[PBEsol] perovskite (CaTiO₃)_8 cell with Ti occupying 1 of the Ca positions and 1 more left vacant, lowest arrangement found, stress-free, space group Pmm2, pseudocubic axes a ≤ b ≤ c (remark: not checked against measurements; the cell is polar, so this may be a frozen ferroelectric's response; includes local shifts around the defects): ionic polarization from formal charges = 41.7 μC/cm²
[r2SCAN+rVV10] defective BaTiO₃ in the perovskite structure with 1 O vacancy and 2 Ti-site Ga per 8 f.u., most favorable arrangement found, cell and ions relaxed, space group P4mm, referred to pseudo-cubic axes a ≤ b ≤ c (remark: not checked against measurements; the cell is polar, so this may be a frozen ferroelectric's response; includes local shifts around the defects): ionic polarization from formal charges = 16.7 μC/cm²
[r2SCAN+rVV10] TiO₂ (rutile), (110) film clamped to the lattice of SnO2, space group Ima2, the ideal rutile cell's axes a ≤ b (remark: not checked against measurements; the cell is polar, so this may be a frozen ferroelectric's response; undoped rutile TiO2 comes out much too soft): ionic polarization from formal charges = 51.5 μC/cm²
[LDA] SrTiO₃ in its perovskite form, (110) film at -3% biaxial strain, space group Imma, pseudocubic axes a ≤ b (remark: not checked against measurements; functionals disagree on whether it's polar; omits the quantum motion that keeps real SrTiO3 non-polar): ionic polarization from formal charges = 0.0 μC/cm²
[LDA] Bi-doped rutile TiO₂ with 2 Bi replacing Ti and 1 O vacancy per 12 formula units, lowest in energy of the arrangements tried, relaxed to σij = 0, P1 space group, indexed on the ideal rutile cell with a ≤ b (remark: not checked against measurements; the rutile cell is partly reconstructed; the rutile cell can't hold a distortion that may lower it; functionals disagree on whether it's polar; the cell is polar, so this may be a frozen ferroelectric's response; undoped rutile TiO2 comes out much too soft; includes local shifts around the defects): ionic polarization from formal charges = 19.5 μC/cm²
[LDA] perovskite SrTiO3 with 1 W for Ti and 1 Sr vacancy in 4 formula units, lowest arrangement found, stress-free, space group P1, pseudocubic axes a ≤ b ≤ c (remark: not checked against measurements; the cell is polar, so this may be a frozen ferroelectric's response; omits the quantum motion that keeps real SrTiO3 non-polar; includes local shifts around the defects): ionic polarization from formal charges = 14.7 μC/cm²
[LDA] rutile TiO2 with 1 Al for Ti and 1 Cl for O in 8 formula units, lowest arrangement found, stress-free, space group Cm, the ideal rutile cell's axes a ≤ b (remark: not checked against measurements; the cell is polar, so this may be a frozen ferroelectric's response; undoped rutile TiO2 comes out much too soft; includes local shifts around the defects): ionic polarization from formal charges = 20.2 μC/cm²
[LDA] TiO₂:Hf (rutile, 1 Hf_Ti in 8 f.u.), (110) layer lattice-matched to IrO₂ by in-plane strain, Cm symmetry, axes labeled as in ideal rutile with a no longer than b (remark: not checked against measurements; functionals give different space groups; for one orientation of the dopants; the cell is polar, so this may be a frozen ferroelectric's response; undoped rutile TiO2 comes out much too soft; includes local shifts around the defects): ionic polarization from formal charges = 25.9 μC/cm²
[LDA] SrTiO₃ in its perovskite form, (001) film coherently strained to CaRuO₃, space group I4cm, pseudocubic axes with a ≤ b (remark: not checked against measurements; the cell is polar, so this may be a frozen ferroelectric's response; omits the quantum motion that keeps real SrTiO3 non-polar): ionic polarization from formal charges = 12.1 μC/cm²
[LDA] TiO₂ (rutile), (110) film strained 50% of the way to the lattice of RuO2, space group Cmm2, the ideal rutile cell's axes a ≤ b (remark: not checked against measurements; functionals disagree on how polar it is; the cell is polar, so this may be a frozen ferroelectric's response; undoped rutile TiO2 comes out much too soft): ionic polarization from formal charges = 7.0 μC/cm²
[PBEsol] perovskite-type SrTiO₃ in which barium replaces 5 of the strontium atoms in 8 formula units, unstressed Cm phase, single quasi-random configuration, pseudocubic frame with a ≤ b ≤ c (remark: not checked against measurements; the cell is polar, so this may be a frozen ferroelectric's response; omits the quantum motion that keeps real SrTiO3 non-polar; includes local shifts around the defects): ionic polarization from formal charges = 20.0 μC/cm²
[PBEsol] a (100) superlattice of rutile TiO2 and HfO2, 5 and 1 cation planes in turn, stress-free, space group P2, the ideal rutile cell's axes (remark: not checked against measurements; the rutile cell can't hold a distortion that may lower it; functionals disagree on whether it's polar; the cell is polar, so this may be a frozen ferroelectric's response; undoped rutile TiO2 comes out much too soft): ionic polarization from formal charges = 18.9 μC/cm²
[LDA] perovskite-type SrTiO₃ in which calcium replaces 4 of the strontium atoms in 8 formula units, single SQS, fully relaxed, space group Pmm2, pseudocubic a ≤ b ≤ c (remark: not checked against measurements; the perovskite cell's tilts and polarity may come from its cation order; the cell is polar, so this may be a frozen ferroelectric's response; omits the quantum motion that keeps real SrTiO3 non-polar; includes local shifts around the defects): ionic polarization from formal charges = 26.7 μC/cm²
[PBEsol] TiO₂:Sn (rutile, 1 Sn_Ti in 8 f.u.), P1 film, (101) orientation, epitaxially clamped to RuO₂, axes of the rutile aristotype (remark: not checked against measurements; functionals disagree on whether it's polar; for one orientation of the dopants; the cell is polar, so this may be a frozen ferroelectric's response; undoped rutile TiO2 comes out much too soft; includes local shifts around the defects): ionic polarization from formal charges = 6.7 μC/cm²
[r2SCAN+rVV10] perovskite SrTiO3 with 1 Ta for Ti and 1 N for O in 4 formula units, lowest arrangement found, stress-free, space group P4, pseudocubic axes a ≤ b ≤ c (remark: not checked against measurements; the cell is polar, so this may be a frozen ferroelectric's response; omits the quantum motion that keeps real SrTiO3 non-polar; includes local shifts around the defects): ionic polarization from formal charges = 9.1 μC/cm²
[PBEsol] anatase polymorph of TiO₂ with 1 Y and 1 Ta incorporated substitutionally at Ti sites for every 16 formula units, lowest-energy configuration found, zero stress, space group P1, axes of the ideal anatase cell with a ≤ b (remark: not checked against measurements; the cell is polar, so this may be a frozen ferroelectric's response; includes local shifts around the defects): ionic polarization from formal charges = 2.5 μC/cm²